Calculated properties

We ran r2SCAN on SrRuRhP₂ in #119 and found that its field gradient Vzz (Sr) is -3.18 ×10²¹ V/m², its field gradient's asymmetry (Sr) is 0.00, its quadrupole coupling size (Sr) is 23.5 MHz, its highest NQR line (Sr) is 3.91 MHz, its field gradient Vzz (Ru) is 1.19 ×10²¹ V/m² and its field gradient's asymmetry (Ru) is 0.00. When Tl₂BaTa₂O₇ in #139 is calculated with r2SCAN, the mean electron mass is 0.48 electron masses. When LiNbO3 in C2/m is calculated with r2SCAN, the hole mass (at 17° from c) is 0.96 m_e, the hole mass (at 17° from the normal to the bc plane) is 2.2 m_e and the hole mass (along b) is 11 m_e. When ScTe₃ in #63 is calculated with r²SCAN+rVV10, the shear modulus is 22.1 GPa, the Young's modulus is 57.3 GPa, the Poisson ratio is 0.30, the density is 6.34 g/cm³, the hydrostatic bulk modulus is 42.1 GPa and the universal anisotropy index is 2.7. When Ca₃LaIr in #12 is calculated with r2SCAN, the interband ε2 (3 eV) is 7.5 and the interband ε2 (5 eV) is 4.6. When SrPdAgGe₂ in #119 is calculated with r2SCAN, the resistivity times mean free path along worst axis is 15.2 ×10⁻¹⁶ Ω m². When LaMgNi₂Ge₂ in #164 is calculated with r2SCAN (remark: metallic, and in good metals electrons carry most of the heat), the electronic thermal conductivity by Wiedemann Franz at 300 K is 16 W/(m K), the bulk over shear modulus is 1.86, the longitudinal sound speed is 5.12 km/s, the transverse sound speed is 2.86 km/s, the mean sound speed is 3.19 km/s, the Debye temperature is 364 K and the minimum lattice thermal conductivity is 0.89 W/(m K). We ran r²SCAN + spin-orbit coupling on CsPb₃Br₇ in #12 and found that its r2SCAN gap with the coupling is 2.40 eV. We ran r2SCAN on LaMg5Pd2 in Immm and found that its reflectance (450 nm) is 63 %, its reflectance (550 nm) is 70 %, its reflectance (633 nm) is 74 % and its reflectance (650 nm) is 75 %. We ran r²SCAN+rVV10 on Na₃Tb₂ScTe₆ in #12 and found that its volume is 30.3 Å³ per atom. When Sr₈Y in #139 is calculated with r2SCAN, the site moments (Y) is 0.68 μB. We ran r²SCAN+rVV10 on Hf₃VTe₈ in #166 and found that its theoretical band gap with spin-orbit coupling is 0.00 eV. When K₄CePr₃S₈ in #166 is calculated with r²SCAN+rVV10, the nearest neighbours (Ce–S) is 2.87 Å, the nearest neighbours (Pr–S) is 2.88 Å and the nearest neighbours (K–S) is 3.21 Å. When Y5RhPd2 in Pbam is calculated with r2SCAN, the permittivity at 633 nm (ε1) is -5.6 and the permittivity at 633 nm (ε2) is 15. When CaCuAl in #189 is calculated with r2SCAN, the interband ε2 (0.5 eV) is 76, the interband ε2 (0.75 eV) is 57, the interband ε2 (1 eV) is 25, the interband ε2 (1.25 eV) is 17, the interband ε2 (1.5 eV) is 13 and the interband ε2 (2 eV) is 14. When Na₃CrRh₂Se₆ in #12 is calculated with r2SCAN, the distance to the next valence band of its spin is 0.00 eV. When Zr8Ni3Au in C222 is calculated with r2SCAN, the interband ε2 (0.5 eV) is 125, the interband ε2 (0.75 eV) is 86, the interband ε2 (1 eV) is 59, the interband ε2 (1.25 eV) is 44, the interband ε2 (1.5 eV) is 29 and the interband ε2 (2 eV) is 20. We ran r²SCAN + spin-orbit coupling on Mg(H₂PO₄)₂·4H₂O in #2 and found that its valence spin splitting is 0.00 meV, its valence spin splitting coefficient α is 0.00 eV Å, its conduction spin splitting is 0.00 meV and its conduction spin splitting coefficient α is 0.00 eV Å. When NbMnIr₂ in #123 is calculated with r2SCAN, the interband ε2 (3 eV) is 32 and the interband ε2 (5 eV) is 11. When NiIr₆Ga₅ in #71 is calculated with r2SCAN, the theoretical band gap is 0.00 eV. When Pd₂Au₂Zn in #139 is calculated with HSE06, the theoretical band gap is 0.00 eV. When ZrMnZn₁₁ in #12 is calculated with r2SCAN, the energy of formation is -0.15 eV per atom. When V4Fe3Ru in P4/mmm is calculated with r2SCAN (remark: metallic, and in good metals electrons carry most of the heat), the bulk over shear modulus is 1.87, the longitudinal sound speed is 5.92 km/s, the transverse sound speed is 3.31 km/s, the mean sound speed is 3.68 km/s, the Debye temperature is 470 K and the minimum lattice thermal conductivity is 1.3 W/(m K). When La₂Pt₆SiB in #107 is calculated with r2SCAN, the unscreened plasma energy of free electrons is 3.83 eV, the least unscreened plasma energy over polarisations is 3.19 eV, the lowest plasmon is 13.05 eV, the plasmonic quality −ε1/ε2 at 633 nm is 0.30, the sunlight absorbed by an opaque piece is 43 % and the daylight through a 10 nm film is 24 %.